SevenNet-l3i5 (machine-learned potential) gives ZnMgO2 [P3m1] (P3m1-ordered, unlike-pair fraction 50%) a total energy with respect to the P3m1 configuration with 17% unlike-atom pairs of -5.284 meV atom⁻¹.
LAK gives In4Se3S [P3m1] (P3m1-ordered, unlike-pair fraction 0%) (remark: doubtful: it includes the strain energy of another functional's geometry) a total energy with respect to the P3m1 configuration with 17% unlike-atom pairs of 0.193 meV atom⁻¹.